Calculated properties

Within PBEsol, ScZrZn4Ga2 (P-6m2) is found to have a mean density of states in a window of roughly ±0.2 eV centred on EF of 0.485 states/eV per atom, a G_Hill of 37.68 GPa, an aggregate Young's modulus Y (VRH) of 100.1 GPa, an elastic constant C11 of 150.3 GPa, an elastic constant C12 of 98.94 GPa and an elastic constant C13 of 58.31 GPa.

InB3As2Sb2 (R3m) was studied in r²SCAN, where its mean density of states in a window of roughly ±0.2 eV centred on EF equals 0.064 states/eV per atom.